## MgP2Zn2 in No. 164
r²SCAN results
B0: 80 GPa

## Ag3CuSi2Te6 in No. 1
r2SCAN+rVV10 results
calculated E_gap: 0.57 eV

## GeMnO4 in No. 14
HSE06 results
calculated E_gap: 2.66 eV

## CSi2(111) in No. 96
r²SCAN results
surface energy γ: 1.65 J/m2

## NiO4Sr3 in No. 47
r2SCAN+rVV10 results
E_f: -2.60 eV atom⁻¹

## P4PdSi3 in No. 121
r²SCAN results
net spin moment: 0.00 μ_B/atom

## Al2PSi4Y3Zn2 in No. 160
r2SCAN, with independent particles results
optical constant k of the film at 365 nm: 2.69
film n at 365 nm: 3.23

## GaMgOsTa in No. 216
r²SCAN results
density: 12.55 g cm⁻³
decomposition energy ΔEd (compound minus competing phases): 79 meV atom⁻¹
cohesive energy: 5.39 eV atom⁻¹

## Bi2MgTiO6 in P21/c
HSE06 results
calculated E_gap: 3.41 eV

## As4Ga4SZn in No. 44
r²SCAN results
net spin moment: 0.00 μ_B/atom

## BiHf2Ir2PtSb2Sc in No. 44
r²SCAN results
atomic volume: 21.4 Å³/atom

## CsRbCdSnTe4 in Fdd2, (021) surface
r2SCAN+rVV10 results
surface energy γ: 0.22 J/m2

## Ba2HgTe3 in No. 62, temperature: 900, bands: hse06, carriers: holes, doping: 19
strained cells' stresses (r2SCAN) results
longitudinal elastic modulus (AMSET input): 50 GPa

## BFeW in No. 62
r²SCAN results
net spin moment: 0.00 μ_B/atom

## Al2FeMn in No. 47
r2SCAN, from the optical spectrum results
Drude plasma frequency: 3.31 eV

## H3Ta2(110) in No. 43
r²SCAN results
surface energy γ: 0.90 J/m2

## Be2MgN2 in No. 164
MPB, on r2SCAN with the gap of HSE06 results
shortest wavelength with anomalous dispersion in a waveguide: 504 nm

## MgOSc3 in No. 221
r²SCAN results
density: 3.24 g cm⁻³
cohesive energy: 4.65 eV atom⁻¹
Fermi-level density of states: 0.518 per eV per atom

## As4Ta(100) in No. 15
r2SCAN+rVV10 results
surface energy γ: 0.71 J/m2

## La4O24Pb4Ti7 in No. 139
r2SCANh results
calculated E_gap: 2.49 eV

## Hf4NiPt3 in Pmm2
r2SCAN, intrinsic part, bands filled at 300 K results
r2SCAN SHC: 139 ħ/e S/cm
collinear spin Hall conductivity from r2SCAN with spins parallel to the spin current: 200 ħ/e S/cm

## Na2O2 in No. 189
r²SCAN results
density: 2.67 g cm⁻³
decomposition energy ΔEd (compound minus competing phases): -72 meV atom⁻¹
cohesive energy: 3.16 eV atom⁻¹
observed: density 2.6 g/cm³ (hexagonal)

## FeMn2O3 in No. 3
r2SCAN+U results
shear elastic modulus: 66 GPa
modulus of elasticity: 175 GPa

## As4Fe3Na4Ni in No. 111, double counting: fixed, bands: r2scan, kelvin: 600, wavelength: 5000
r2SCAN+DMFT at 600 K with no U on the anions and a fixed double counting, paramagnetic, from the conductivity under 0.5 eV results
remark: as a metal, which may be false
plasma energy ħω_p from σ1(ω) below 0.5 eV in dynamical mean-field theory: 2.57 eV